Calculated properties

Task: estimate the GGA-PBEsol result for Na3Mn2BiO6 in C2/m, #12 (at 10 GPa).
Answer: volume per atom 11.1 Å3/atom

Q: What does SevenNet-0+D3(BJ) (machine-learned potential) give for XeCl2 in I4/mmm, #139 (remark: doubtful: it relaxed to a cell whose proportions differ from the given one's by over 8%)?
A: The volume per atom is 42.0 Å3/atom.

Task: estimate the TASK result for Fe7Sn in I4/mmm, #139.
Answer: magnetic moment 2.42 μB/atom

Task: estimate the GGA-PBEsol result for WRh2Al in P4/mmm, #123.
Answer: calculated band-gap energy 0.00 eV

Task: estimate the PET-OMat-S (machine-learned potential) result for InBSbAs in Pmm2, #25.
Answer: shear modulus (VRH average) 19.72 GPa, modulus of elasticity (Hill average) 53.54 GPa, Poisson's ratio (Voigt–Reuss–Hill average) 0.357, H_V (empirical estimate) 2.978 GPa, isotropic aggregate V_P 3.947 km/s and shear sound speed (polycrystalline) 1.860 km/s

Task: estimate the r²SCAN result for SrRh2SiGe in Cm.
Answer: lattice parameter a 10.77 Å, unit-cell parameter b 5.870 Å, c-axis lattice parameter 10.33 Å, mass per unit volume 7.053 g/cc, average nearest-neighbor distance ⟨d_NN⟩ 2.557 Å and conventional unit-cell parameter β 121.4 deg

Q: What does PET-OMAD-S (machine-learned potential) give for ZrNb2AlC2 in P63/mmc, #194?
A: The formation energy from the elements is -0.71 eV/atom.

Q: What does DFT-LDA give for C8H2Cl4O4 in C2/m?
A: The directionally averaged hole effective mass (harmonic mean) is 3.983 m_e.

Q: What does r2SCAN+D3(BJ) give for C46H44N6S2 in P-1, #2?
A: The shear modulus (VRH average) is 3.55 GPa, the modulus of elasticity (Hill average) is 9.70 GPa and the Poisson's ratio (Voigt–Reuss–Hill average) is 0.365.

Task: estimate the HSE12 result for C6H3F3 in C2/c, #15 (at 6 GPa).
Answer: calculated E_g^dir 5.644 eV

Task: estimate the r²SCAN result for Ba6Pt5O15 in R32.
Answer: mass per unit volume 8.297 g/cc, average nearest-neighbor distance ⟨d_NN⟩ 2.172 Å, lattice parameter a 9.905 Å, c-axis lattice parameter 14.41 Å and average Pt-site bond length (6 nearest neighbors) 2.101 Å

Q: What does r²SCAN give for ordered Hf0.25Zr0.25Ti0.5NiSi in Cm, #8?
A: The lattice parameter a is 7.050 Å, the unit-cell parameter b is 7.242 Å, the c-axis lattice parameter is 7.070 Å, the mass per unit volume is 6.771 g/cc, the average nearest-neighbor distance ⟨d_NN⟩ is 2.482 Å and the conventional unit-cell parameter β is 104.5 deg.